Simulation summary

r²SCAN predicts that Al migration by the vacancy mechanism in Mo (space group Im-3m) (on Mo's site, paired with a vacancy of Mo) has a Q$_{Bader}$(Al), lowest-energy state of 0.94 e, a μ(Al) in the lowest-energy state of 0.0 Bohr magnetons, a defect-induced volume change upon relaxation, lowest-energy state of -7.0 Å³ and a minimum Al-Mo distance in the ground state of 2.73 Å.